{"formula": "Pt2 Ta1", "sg": "Immm, orthorhombic", "xc": "PBEsol", "electrical resistivity at 300 K [μΩ cm]": 12.2}
{"formula": "Al4 Ca1 W2", "sg": "I4/mmm, tetragonal", "xc": "r2SCAN", "magnetic moment per atom [Bohr magnetons per atom]": 0.00}
{"formula": "Li2Sb", "sg": "Fm-3m", "xc": "r2SCAN", "magnetic moment per atom [Bohr magnetons per atom]": 0.00}
{"formula": "N3 P1 Ti1", "sg": "C2/c, monoclinic", "xc": "r2SCAN", "ΔE_f [eV/atom]": -1.10}
{"formula": "Cl6 Pb2 Sn1", "sg": "Pnma, orthorhombic", "xc": "r²SCAN+rVV10", "ρ_calc [g cm⁻³]": 5.33, "E_hull (compound itself excluded from the hull) [meV atom⁻¹]": 4, "cohesive energy (E_coh) [eV/atom]": 3.33}
{"formula": "Be1 F6 Ra2", "sg": "P-3m1, trigonal", "xc": "r2SCAN", "ΔE_f [eV/atom]": -3.80}
{"formula": "F2 Ge1", "sg": "P4_12_12, tetragonal", "xc": "HSE06", "calculated E_g^dir [eV]": 5.62}
{"formula": "Li1 Ni3 Sn2", "sg": "P6/mmm, hexagonal", "xc": "PBEsol", "electrical resistivity at 300 K [μΩ cm]": 11.8}
{"formula": "Br1 H1 O1 Zn1", "sg": "Pna2_1, orthorhombic", "xc": "r²SCAN+rVV10", "ε(0)": 6.1}
{"formula": "B2 In1 O6 Tl1", "sg": "R-3, rhombohedral", "xc": "DD-r²SCANH with spin-orbit coupling", "lowest direct band-to-band transition energy minus band gap in DD-r2SCANH [eV]": 0.59}
{"formula": "Cs2 F6 Ni1", "sg": "Fm-3m, cubic", "xc": "r²SCAN+U", "ρ_calc [g cm⁻³]": 4.14, "E_hull (compound itself excluded from the hull) [meV atom⁻¹]": -108}
{"formula": "Ba1 Ge2 N2 Sr2", "sg": "P2_1/m, monoclinic", "xc": "r²SCAN+rVV10", "average volume per atom [Å^3/atom]": 23.3}
{"formula": "In1 O8 P2 Sc1", "sg": "I-4m2, tetragonal", "xc": "r2SCAN", "ρ_calc [g cm⁻³]": 4.50, "E_hull (compound itself excluded from the hull) [meV atom⁻¹]": 17, "cohesive energy (E_coh) [eV/atom]": 5.68}
{"formula": "PtRhSe2I2", "sg": "P2/m", "xc": "r²SCAN+rVV10", "ρ_calc [g cm⁻³]": 7.16, "E_hull (compound itself excluded from the hull) [meV atom⁻¹]": 93, "cohesive energy (E_coh) [eV/atom]": 3.69}
{"formula": "Cl1 O2 Pb1 Y1", "sg": "I4mm, tetragonal", "xc": "r2SCAN", "ρ_calc [g cm⁻³]": 6.18, "E_hull (compound itself excluded from the hull) [meV atom⁻¹]": 90, "cohesive energy (E_coh) [eV/atom]": 5.32}
{"formula": "Cu1 Li5 Ni1 Si2", "sg": "P3m1, trigonal", "xc": "r2SCAN", "ΔE_f [eV/atom]": -0.28}
{"formula": "As1 S1 Sb2 Th2", "sg": "P4/nmm, tetragonal", "xc": "r²SCAN+rVV10", "magnetic moment per atom [Bohr magnetons per atom]": 0.00}
{"formula": "LiOH", "sg": "I-42d", "xc": "r2SCAN", "calculated band-gap energy [eV]": 5.30}
{"formula": "rock-salt SnSe", "sg": "Fm-3m", "xc": "r²SCAN+rVV10", "ρ_calc [g cm⁻³]": 6.12, "E_hull (compound itself excluded from the hull) [meV atom⁻¹]": 42, "cohesive energy (E_coh) [eV/atom]": 3.52, "total DOS at the Fermi energy [per eV per atom]": 0.01, "lab value": "SnSe (Pnma): cohesive energy = 619 kJ/mol (heats of formation); SnSe (orthorhombic, Pnma): density = 6.174 g/cm³"}
{"formula": "Cl4 I2 Na2 Te1", "sg": "Pnnm, orthorhombic", "xc": "HSE06", "calculated band-gap energy [eV]": 2.09}
{"formula": "příbramite (CuSbSe2)", "xc": "HSE06", "calculated E_g^dir [eV]": 1.07}
{"formula": "N2 Sr1 Zr1", "sg": "R-3m, rhombohedral", "xc": "r2SCAN", "magnetic moment per atom [Bohr magnetons per atom]": 0.00}
{"formula": "Ca1 I2 O6", "sg": "P2_1, monoclinic", "xc": "BEEF-vdW", "magnetic moment per atom [Bohr magnetons per atom]": 0.00}
{"formula": "N1 Pt1 Sc1 Ti2", "sg": "I4/mcm, tetragonal", "xc": "r²SCAN+rVV10", "photon-energy span of the hyperbolic band [eV]": 0.00, "chroma C*": 10, "lightness L*": 78, "CIELAB a*": 3, "color coordinate b*": 10, "plasma energy (minimum over polarisation directions) [eV]": 2.07}